r2SCAN predicts that Hg2MgTe6Zn3 [Pmm2, orthorhombic] has a formation energy per atom of -0.51 eV per atom.

r2SCAN predicts that AuF6GaNa2 [C2/m, monoclinic] (+1% (100) biaxial strain, out-of-plane dimension fixed) (remark: doubtful) has a hole effective mass (harmonic mean over directions) of 5.141 m_e.

PET-OMat-S (machine-learned potential) gives Mg2Pu [Fd-3m, cubic] a mean atomic volume of 25.4 Å^3/atom.

r2SCAN+rVV10 predicts that TaNbPdS6 [Cm] has a formation energy per atom of -1.05 eV per atom.

AM05 gives MgMoN2 [P63/mmc] (+1.5% shear strain between [11-20] and [0001]) a calculated minimum direct band gap of 1.653 eV.

MS-B86bl predicts that CuRh [Pm-3m, cubic] has a formation energy per atom of 0.16 eV per atom.

LDA gives BaO8V3 [C2/m, monoclinic] (remark: doubtful: it includes the strain energy of another functional's geometry) a formation energy per atom of -2.92 eV per atom.

HSE06 gives Na2O6SeZr [R-3, rhombohedral] (+2% (0001) biaxial strain, out-of-plane dimension fixed) an average nearest-neighbor distance of 1.967 angstrom, a shortest Zr nearest-neighbour distance of 2.085 angstrom and a largest Zr–ligand distance in the first coordination shell of 2.085 angstrom.

r2SCAN predicts that Au2NbZn [Fm-3m, cubic] has a density of states N(E) averaged over approximately EF ± 0.2 eV of 0.556 states/eV per atom and a mean carrier speed at the Fermi energy of 4.276 10⁵ m/s.

PBEsol gives Mn2Fe3Ni2 [I4mm] (-3% biaxial strain in the (110) plane, other dimensions held) (remark: doubtful: the cells may be in different spin or electronic states, so their differences needn't come from the stated change) a spin polarization ratio near the Fermi energy of 17.68 %, a largest local spin magnetic moment μ_spin of 1.747 μ_B and an E_strain of 17.00 meV per atom.

vdW-DF-cx predicts that CsK2RhO2 [I4/mmm] (+3% biaxial strain in the (001) plane, other dimensions held) has a calculated band gap of 0.85 eV.

r2SCAN predicts that ordered Hg0.25Cd0.75S [R3m, rhombohedral] has an elastic tensor component C33 of 93.39 GPa, an elastic tensor component C44 of 14.12 GPa, a ν (Hill average) of 0.376, a longitudinal wave velocity of the polycrystalline aggregate of 3.907 km s⁻¹, a vt (polycrystal) of 1.741 km s⁻¹ and a θD from elastic constants of 198.4 K.

GFN1-xTB (tight binding) gives Ge7Si [P-4m2] (-1.6% biaxial strain in the (001) plane) (remark: doubtful: the gap is so narrow that the bands may be crossed or inverted) a calculated minimum direct band gap of 0.121 eV.

PBEsol+DMFT gives ordered FeS0.25Te0.75 [P4mm, tetragonal] (under biaxial strain of +3% in the (001) plane) a largest persistent d-electron local moment in the paramagnet of 1.823 μ_B, a largest instantaneous d-shell moment m_inst of 2.368 μ_B and an effective mass enhancement of 3.755.

r2SCAN gives Ge2Si11C [Imm2] a formation energy per atom of 0.14 eV per atom.

EV93 predicts that BaInVF6 [P3m1] (spins up-up-down) has a largest local spin magnetic moment μ_spin of 1.855 μ_B.